Computed values

C22I14 [C2/m]; r2SCAN+D3(BJ); E_form: 0.36 eV/atom
TiSn3S8 [R-3m]; LDA (remark: doubtful: it includes the strain energy of another functional's geometry); E_form: -0.67 eV/atom
Cd4Hg2SeSTe4 [C222]; PET-OMat-S+D3(BJ) (machine-learned potential); E_form: -0.33 eV/atom
Ba2CuO2F2 [I4/mmm]; SevenNet-l3i5 (machine-learned potential); E_form: -2.59 eV/atom
NbNiSi [P4/nmm]; PBEsol; E_form: -0.76 eV/atom
FeCo4Pt [P6/mmm]; PBEsol; E_form: 0.00 eV/atom
TaNi4Al5 [P4/mmm]; PBEsol; E_form: -0.60 eV/atom
MgInSnBi [P4mm]; HSE06 (remark: doubtful: it includes the strain energy of another functional's geometry); E_form: -0.02 eV/atom
Co5Pt6 [Immm]; LDA (remark: doubtful: it includes the strain energy of another functional's geometry); E_form: 0.09 eV/atom
FeCo4In5 [P4/mmm]; OFR2 (remark: doubtful: it includes the strain energy of another functional's geometry); E_form: 0.16 eV/atom
Ni6PtGe4 [P3m1]; r2SCAN; E_form: -0.21 eV/atom
BaAgLiSe2 [Cmme]; r2SCAN; E_form: -1.31 eV/atom
Mg2Sc6O [Fm-3m]; BEEF-vdW; E_form: -0.66 eV/atom
MgIr2O6 [P42/mnm]; LAK (remark: doubtful: it includes the strain energy of another functional's geometry); E_form: -1.44 eV/atom
Li4Zn3 [R-3m], starting from the C2/m structure; rMS-RPBEl (remark: doubtful: it includes the strain energy of another functional's geometry); E_form: -0.15 eV/atom
C7H3F2Bi [P21/m]; r2SCAN+rVV10+SOC; E_form: -0.10 eV/atom
CsGeS3 [P-1]; PET-OMat-S (machine-learned potential); E_form: -0.68 eV/atom
Fe2S3N [C2/m], C2/m order with 0% unlike pairs; r2SCAN+rVV10; E_form: -0.23 eV/atom
TaWS2Te2 [P3m1]; r2SCAN-L (remark: doubtful: it includes the strain energy of another functional's geometry); E_form: -0.52 eV/atom
LiZrPdTl [P-43m]; MACE-MPA-0 (machine-learned potential); E_form: -0.33 eV/atom
CdCu2O3 [Pmmn]; MACE-MPA-0 (machine-learned potential); E_form: -0.82 eV/atom
MnAu6Ag2 [C2/m]; LDA (remark: doubtful: it includes the strain energy of another functional's geometry); E_form: 0.03 eV/atom
Fe6InGaB [P-6], spins ferromagnetic; PBEsol; E_form: -0.05 eV/atom
Ta2HfGe3C6 [P3m1]; SCAN (remark: doubtful: it includes the strain energy of another functional's geometry); E_form: 0.23 eV/atom
SnPb3S2SeTe [I4mm]; PET-MAD-S 1.6 (machine-learned potential); E_form: -0.55 eV/atom
FePbTeO6 [P312]; r2SCAN; E_form: -1.33 eV/atom
NbRu2Ag [P4/mmm]; LDA (remark: doubtful: it includes the strain energy of another functional's geometry); E_form: 0.10 eV/atom
Hf2CuCo3 [P63/mmc]; PET-OMat-S (machine-learned potential); E_form: -0.29 eV/atom
EuAgSF [P4/nmm]; PBEsol; E_form: -2.03 eV/atom
Mg4Se2I3Br [Cm]; PBEsol+D3; E_form: -1.58 eV/atom
VRh [Pmma]; N12; E_form: -0.32 eV/atom
TiPd6Ge6 [P6/mmm]; r2SCAN+rVV10 (remark: doubtful: it includes the strain energy of another functional's geometry); E_form: -0.30 eV/atom